{"formula": "h-boron nitride", "case": "H–Mg defect pair (H_i–Mg_B), at the measured lattice, charge -1, spin 1/2, about Cs symmetry, nucleus: N with 1 H at 1.02 Å, 2 B at 1.44 Å and 1 Mg at 2.17 Å, 3.69 Å from the atom with the most spin", "xc": "DD-PBE0 on HSE06 geometries", "remark": "this charge is never the stable one", "isotropic hyperfine parameter A_iso of ¹⁴N [MHz]": 8.45, "¹⁴N anisotropic hyperfine constant b (A∥ = a + 2b) [MHz]": 1.51, "¹⁴N quadrupole coupling constant e²qQ/h [MHz]": -1.58, "Voronoi spin population of the atom [electrons]": 0.028}
{"formula": "SiMe4 adsorbed on bare monoclinic HfO2(001)", "case": "molecular adsorption, coverage 0.95 nm⁻²", "xc": "r²SCAN+rVV10", "remark": "the surface is metastable, as it has a lower form", "q_ads (Bader, net) [e]": 0.04, "adsorption-induced vacuum level shift [eV]": -0.63}
{"formula": "Ge vacancy near the SiO2/Si0.75Ge0.25(110) interface (Si0.75Ge0.25 strained to Si)", "case": "Si0.75Ge0.25 side of interface 1, d = 4.8 Å, NN = 1 Ge + 3 Si", "xc": "HISS", "remark": "one site in one model; one charge is only metastable; the defect moves or rebonds away from this site; its rebonding leaves an atom further out short of a bond; not converged with the cell's size; the same calculation in HSE06 missed its lab check", "thermodynamic charge transition level ε(-2/-3) referenced to the Si0.75Ge0.25 valence band maximum [eV]": 1.44, "thermodynamic charge transition level ε(-3/-4) referenced to the Si0.75Ge0.25 valence band maximum [eV]": 1.57}
{"formula": "CsCl-type NiAl bicrystal with Co-for-Al substitution at its Σ5 (210)[001] symmetric tilt boundary", "case": "solute coverage of 1.36 nm⁻²", "xc": "RPBE", "remark": "not checked against measurements", "lowest segregation energy relative to the same kind of site in bulk NiAl (negative if bound) [eV]": -0.39}
{"formula": "bare α-Al2O3(0001)", "case": "F atom (bonded to Ti) of intact adsorbed TiF4, coverage 0.73 per nm²", "xc": "r²SCAN on r²SCAN+rVV10 geometries", "remark": "partly dissociated, with a bond stretched by over 18%", "F Bader charge (ground state) [e]": -0.55}
{"formula": "2H-tungsten disulfide", "sg": "#194", "case": "Cl on the S site, total magnetic moment 0 μB for q = +1 and 1 μB for q = 0", "xc": "HSE06", "configuration coordinate displacement ΔQ for the +1/0 transition [amu^½ Å]": 2.52, "largest atom displacement on changing charge state, +1/0 [angstrom]": 0.24}
{"formula": "N2H4 adsorbate on Rh(211) with an existing adlayer of 1.7 C5H4Me per nm²", "case": "lateral cell area: 1.78 nm²", "xc": "RPBE//rev-vdW-DF2", "remark": "the same calculation in rev-vdW-DF2 missed its lab check on clean surfaces; the layer has a lower arrangement that the search missed", "adsorption energy ΔE_ads (exothermic negative) [eV]": -0.75}
{"formula": "cubic gallium phosphide", "case": "Ti on the Ga site, charge 0, spin 1/2, about D2 symmetry, nucleus: P with 3 Ga at 2.35 to 2.37 Å and 1 Ti at 2.42 Å, 2.42 Å from the atom with the most spin, mean of 4 alike", "xc": "PBEsol on HSE06 geometries", "remark": "another electronic state than HSE06's; the isotropic part lacks core polarization; in a test radical the isotropic part was over 25% off the all-electron value", "isotropic component of the phosphorus-31 hyperfine tensor [MHz]": -45.7, "b(³¹P) (A∥ = a + 2b) [MHz]": -2.91}
{"formula": "non-crystalline In–Ga–Zn oxide with [In]:[Ga]:[Zn] = 3:1:1", "case": "O atom (bonded to 1 In and 2 Ga; 3.92 Å from the defect) at an O vacancy (charge +2; the missing O was bonded to 2 In and 1 Ga; nearest metals Ga at 2.1 Å, In at 2.2 Å, In at 2.3 Å, In at 3.2 Å and Zn at 3.3 Å)", "xc": "HSE06 on r²SCAN geometries", "remark": "such values missed their lab check; a learned potential made the glass; includes a lasting rearrangement of the glass", "¹⁷O quadrupole coupling C_Q (eQV_zz/h) [MHz]": 4.85}
{"formula": "amorphous indium-zinc oxide (5:1 In:Zn)", "case": "Zn atom (neighbours O at 1.87, 1.92, 1.96 and 2.21 Å; nearest metal Zn at 2.60 Å; 2.49 Å from the defect) at an O vacancy (charge +2; the missing O was bonded to 1 In and 2 Zn; nearest metals In at 2.2 Å, Zn at 2.3 Å, Zn at 2.5 Å, In at 3.2 Å and In at 3.7 Å)", "xc": "r²SCAN ΔSCF", "remark": "not checked against measurements; a learned potential made the glass; without the cell's charged background, about 0.2 eV higher per unit of positive charge", "ΔBE(Zn 2p) relative to the Zn mean in the defect-free film [eV]": 0.44}
{"formula": "non-crystalline In–Ga–Zn oxide with [In]:[Ga]:[Zn] = 1:2:1", "case": "O atom (bonded to 1 In, 2 Ga and 1 Zn; 3.20 Å from the defect) at interstitial H (charge +1; as a hydroxyl; nearest metals Zn at 2.2 Å, Zn at 2.6 Å, Ga at 2.7 Å, Ga at 2.8 Å and In at 2.9 Å)", "xc": "r²SCAN", "remark": "such values missed their lab check; a learned potential made the glass", "¹⁷O quadrupole coupling C_Q (eQV_zz/h) [MHz]": -1.98, "asymmetry parameter η of the electric field gradient tensor": 0.52}
{"formula": "the reactant complex of the gas-phase reaction Ru(cyclo[CHCHCHCHN])(EtCp) + Si(NH2)4 → Ru(cyclo[CHCHCHCHN])(NH2) + Si(NH2)3(cyclo[C(CH2CH3)CHCHCHCH])", "case": "singlet; second reactant: a molecular model of an amino group; surface modeled: silicon nitride", "xc": "r²SCAN-D4//ωB97X-D3(BJ)", "remark": "not checked against measurements", "relative enthalpy ΔH at 298 K (isolated reactants taken as zero) [kJ mol⁻¹]": -25.4}